formula, symmetry, theory, remark, net spin moment [μB/atom]
tetragonal thorium scandium silicide ThScSi, "I4/mmm, tetragonal", r2SCAN meta-GGA, -, 0.2
orthorhombic Bi2AgO2I3, "C2221, orthorhombic", r²SCAN+rVV10, -, 0.0
tetragonal Mg2NCl, "I-42d, tetragonal", r2SCAN meta-GGA, -, 0.0
AlP3O9, P-6c2, r2SCAN meta-GGA, -, 0.0
monoclinic Zr3Te2S2Br4, "P2/m, monoclinic", r2SCAN meta-GGA, -, 0.0
Rh2IrO6, P42/mnm, r2SCAN meta-GGA, the magnetic order is undecided, 0.1
orthorhombic NaSbS2, "Fdd2, orthorhombic", r²SCAN+rVV10, -, 0.0
monoclinic CrCs4P2Te, "P2/m, monoclinic", r²SCAN+rVV10, -, 0.0
tetragonal gallium titanium telluride GaTiTe, "I4/mmm, tetragonal", r2SCAN meta-GGA, -, 0.0
Na2Ir3CuB4, C2, DFT (PBE), -, 0.0
orthorhombic LiBO2, "Pmc21, orthorhombic", DFT (PBE), -, 0.0
hexagonal intermetallic SrRh3Zn2, "P6/mmm, hexagonal", r2SCAN meta-GGA, -, 0.0
monoclinic AgNaGeS3, "Cc, monoclinic", HSEsol, -, 0.0
tetragonal calcium ruthenium copper arsenide CaRuCuAs2, "P4/nmm, tetragonal", r²SCAN+rVV10, -, 0.0
tetragonal yttrium nickel ruthenium silicide YNiRuSi2, "I-4m2, tetragonal", r2SCAN meta-GGA, -, 0.0
orthorhombic calcium samarium beryllium oxide CaSm2BeO5, "Pnma, orthorhombic", HSE06 hybrid DFT, 4f moments left out, 0.0
tetragonal yttrium zirconium oxide Y2ZrO5, "I-4m2, tetragonal", r2SCAN meta-GGA, -, 0.0
orthorhombic Li3PO2F4, "Amm2, orthorhombic", HSE06 hybrid DFT, -, 0.0
triclinic iron vanadium oxide Fe3VO6, "P1, triclinic", r²SCAN+U, -, 0.1
BaBC3N3, R-3c, r2SCAN meta-GGA, -, 0.0
rhombohedral titanium nitride Ti2N, "R-3m, rhombohedral", r2SCAN meta-GGA, -, 0.0
hexagonal magnesium sulfide MgS, "P-6m2, hexagonal", r²SCAN+rVV10, -, 0.0
triclinic potassium lithium lead oxide K2Li2PbO4, "P-1, triclinic", r2SCAN meta-GGA, -, 0.0
rhombohedral MgKP3O9, "R3, rhombohedral", r2SCAN meta-GGA, -, 0.0
3R-ScAgO2, -, DFT (PBE), -, 0.0
tetragonal barium lutetium fluoride BaLuF5, "P4/nbm, tetragonal", r2SCAN meta-GGA, -, 0.0
trigonal intermetallic Li3NiGa2, "P3m1, trigonal", r2SCAN meta-GGA, -, 0.0
monoclinic cobalt oxide CoO, "C2/m, monoclinic", r²SCAN+U, -, 0.0
orthorhombic TaSr2O3N, "Cmcm, orthorhombic", r²SCANh, -, 0.0
orthorhombic copper zinc gallium selenide CuZn2GaSe4, "Pmn21, orthorhombic", r²SCANh, -, 0.0
scheelite-type SrMoO4, I41/a, r²SCANh, -, 0.0
rhombohedral europium platinum boride Eu3Pt7B2, "R-3m, rhombohedral", DFT (PBE), -, 1.7